Simulation summary

Calculations on reedmergnerite (NaSi3BO8) with r2SCAN meta-GGA yield a vibrational free energy (50 K) of 103 meV/atom, a vibrational free energy (100 K) of 102 meV/atom, a vibrational free energy (200 K) of 96 meV/atom, a vibrational free energy (298 K) of 84 meV/atom, a vibrational free energy (600 K) of 20 meV/atom and a vibrational free energy (1000 K) of -115 meV/atom.
Calculations on 6R-TaSe2 with r2SCAN+rVV10 yield a vibrational free energy (50 K) of 29 meV/atom, a vibrational free energy (100 K) of 25 meV/atom, a vibrational free energy (200 K) of 5 meV/atom, a vibrational free energy (298 K) of -26 meV/atom, a vibrational free energy (600 K) of -164 meV/atom and a vibrational free energy (1000 K) of -406 meV/atom.